Simulation summary

| Compound | System | Theory | Remark | Indium-115 quadrupolar coupling C_Q [MHz] | Quadrupolar asymmetry parameter ηQ |
|---|---|---|---|---|---|
| non-crystalline InGaZnO₄ | In atom (bonded to 6 O; 3.43 Å from the defect) at interstitial H (charge -1; as H on metal; nearest metals Ga at 1.8 Å, In at 2.0 Å, Zn at 2.3 Å, Ga at 2.9 Å and In at 3.2 Å) | DFT (r2SCAN) | such values missed their lab check, which had only other elements; a learned potential made the glass; usually not the lowest form at this charge; includes a lasting rearrangement of the glass | 118 | 0.59 |